Simulation summary

Ni3Pd3Se8 (space group R-3m) by DFT-r2SCAN -> mean Bader basin volume V_Bader of Ni 13.2 Å³, mean Bader basin volume V_Bader of Pd 15.5 Å³, mean Bader basin volume V_Bader of Se 22.8 Å³